Bi solute atom in the Σ7 (321)/[-111] symmetric tilt GB in face-centred cubic Au, area per solute atom of 0.95 nm² by DFT (r2SCAN) (remark: this method missed its lab check) => solute binding energy at the most stable site relative to a substitutional site in bulk Au, negative if bound -0.61 eV